Simulation summary

cubic Na2SnCl6 (sodium chlorostannate) in #225 by TPSS => volume 28 Å³ per atom
MgLi2 in Fd-3m, -1% biaxial strain in the (001) plane by MEAM (force field) => volume 20 Å³ per atom
tetragonal TiGeO4 in #113, (001)-plane biaxial strain: -1.5% by r²SCAN => volume 10 Å³ per atom
Ge4SSeTe2 in Pm by AM05 => volume 24 Å³ per atom